DFT results

When the surface reaction cyclo[CCHCHCHCH]* → CHCHCHCHC* over the Al/Ru-terminated (110) plane of RuAl is calculated with rev-vdW-DF2, the d_TS(C–C) of the breaking bond is 2.09 Å, the TS imaginary mode frequency with a frozen slab (absolute value) is 196 1/cm, the q_Bader(ads) at the TS is -1.57 e and the zero-point energy correction to the forward activation energy is -0.12 eV.
When the reaction CH3NCHC(CH2)O* → CH3NCH* + CH2CO* on Ni/Si-terminated NiSi(010) (axes b < a < c) is calculated with rev-vdW-DF2, the d_TS(C–C) of the breaking bond is 2.06 Å, the TS imaginary mode frequency with a frozen slab (absolute value) is 273 1/cm, the q_Bader(ads) at the TS is -2.19 e and the zero-point energy correction to the forward activation energy is -0.07 eV.
When CHCHCHCHC* decomposition to CHCHC* and C₂H₂* over the Si-terminated (210) facet of HfSi (lattice parameters ordered b < c < a) is calculated with rev-vdW-DF2 (remark: a much lower path may exist), the d_TS(C–C) of the breaking bond is 1.87 Å, the TS imaginary mode frequency with a frozen slab (absolute value) is 258 1/cm, the q_Bader(ads) at the TS is -3.44 e and the zero-point energy correction to the forward activation energy is -0.08 eV.
When the reaction cyclo[C(CHC)CCHCHCH]* → cyclo[CCCHCHCH]* + CHC* on Al-terminated Ni2Al3(10-11) is calculated with rev-vdW-DF2, the d_TS(C–C) of the breaking bond is 1.98 Å, the TS imaginary mode frequency with a frozen slab (absolute value) is 351 1/cm, the q_Bader(ads) at the TS is -4.46 e and the zero-point energy correction to the forward activation energy is -0.09 eV.
When the decomposition CHCHC* → CHC* + CH* on CuAl(001) in its η2 phase (Al/Cu-terminated, axes b < c < a) is calculated with rev-vdW-DF2 (remark: the surface itself rearranges; a much lower path may exist), the d_TS(C–C) of the breaking bond is 1.96 Å, the TS imaginary mode frequency with a frozen slab (absolute value) is 187 1/cm, the q_Bader(ads) at the TS is -3.22 e and the zero-point energy correction to the forward activation energy is -0.10 eV.
When CCHCC(O)CH₂CH₂CC(a) → CCCH₂CH₂CO(a) + CCHC(a) on the iridium (100) surface is calculated with rev-vdW-DF2, the d_TS(C–C) of the breaking bond is 2.17 Å, the TS imaginary mode frequency with a frozen slab (absolute value) is 441 1/cm, the q_Bader(ads) at the TS is -1.25 e and the zero-point energy correction to the forward activation energy is -0.07 eV.